DFT results

r2SCAN+rVV10 gives hexagonal Zr4AlC3 in P6_3/mmc, #194 a bulk modulus of 166 GPa. r2SCAN+U gives monoclinic LiNiAsO4 in P2/c, #13 a bulk modulus of 132 GPa. r²SCAN gives cubic Li2Pt3P in P4_132, #213 a bulk modulus of 151 GPa. r2SCAN+rVV10 gives rhombohedral In3SeS3 in R-3m, #166 a bulk modulus of 68 GPa. r²SCAN gives tetragonal V11ReSi4 in I-42m, #121 a bulk modulus of 219 GPa. r²SCAN gives orthorhombic PrBiHf2O7 in Ima2, #46 a bulk modulus of 124 GPa. r2SCAN+rVV10 gives rhombohedral SnBi8Se in R3m, #160 a bulk modulus of 34 GPa. r²SCAN gives hexagonal InTiNb2O6 in P6_3/mcm, #193 a bulk modulus of 162 GPa. r²SCAN predicts that orthorhombic AlGe2AsO8 in Immm, #71 has a bulk modulus of 241 GPa. In the lab, ZrN (Fm-3m) shows a bulk modulus of 248 GPa. r²SCAN predicts that hexagonal ZrN in P6_3/mmc, #194 has a bulk modulus of 258 GPa. r²SCAN predicts that rhombohedral ScTi4B6C2 in R-3m, #166 has a bulk modulus of 241 GPa. GGA-PBEsol predicts that rhombohedral CuBe in R-3m, #166 has a bulk modulus of 151 GPa. r²SCAN gives monoclinic FeTi6SbO16 in C2/m, #12 a bulk modulus of 226 GPa. r²SCAN gives YCu3Sc2S6 in Pnma a bulk modulus of 81 GPa. r²SCAN gives hexagonal Ta2CdC in P6_3/mmc, #194 a bulk modulus of 181 GPa. r²SCAN predicts that trigonal Nd3ON2 in P-3m1, #164 has a bulk modulus of 145 GPa.